{"formula": "C2Ga2HfNb3", "sg": "P3m1", "xc": "r2SCAN+rVV10", "E_f [eV atom⁻¹]": -0.7}
{"formula": "Bi3In5", "sg": "I4/mcm", "xc": "r2SCAN", "E_f [eV atom⁻¹]": 0.0}